Computed values

DFT-r2SCAN predicts that Y5IrIn4 (P4/mmm) has a bare plasma frequency ω_pl of 3.70 eV, an rms band velocity at the Fermi level of 5.31 ×10⁵ m/s, a ρλ of 20.7 ×10⁻¹⁶ Ω m², a minimum plasma energy ħω_p of 2.56 eV, a largest principal plasma frequency of 4.16 eV and a ρλ along the most favorable axis of 16.9 ×10⁻¹⁶ Ω m². DFT-r2SCAN predicts that CaCd2ZnO4 (P2/m) has an electron effective mass along a direction 10° from [100] of 0.25 m_e and an electron effective mass perpendicular to that direction of 0.26 m_e. r²SCAN+U gives CsInNpBr6 (P312) a 5p orbital population per Cs atom (occupied states) of 6.0, a band center ε_5p − E_VBM of occupied Cs states of -7.67 eV, a 5s orbital population per In atom (occupied states) of 1.9, a band center ε_5s − E_VBM of occupied In states of -2.02 eV, a 5p orbital population per In atom (occupied states) of 0.8 and a 6d orbital population per Np atom (occupied states) of 2.2. DFT-r2SCAN predicts that LiZn4As3 (R-3m) has an EFG tensor eigenvalue V_zz for Li of 0.008 ×10²¹ V/m², an EFG asymmetry parameter η at the Li site of 0.00, a magnitude of the Li quadrupole coupling constant of 0.0075 MHz and a highest Li NQR frequency of 0.0037 MHz. DFT-HSE06 gives YUSe4 (C2/m) a theoretical VBM–CBM gap of 1.7 eV. r²SCAN+rVV10 predicts that RbBaAg2Te4 (I4mm) has a real part of the dielectric constant at a wavelength of 633 nm of 1.5 and an Im(ε) at 633 nm of 0.71. r²SCAN+U gives YbMnSi2O7 (C2) a theoretical VBM–CBM gap of 0.0 eV. DFT-HSE06 gives Rb2Sc2As2O (I4/mmm) a theoretical E_g (direct) of 0.84 eV, a theoretical E_g^SOC of 0.72 eV and a theoretical E_g^dir (with SOC) of 0.74 eV.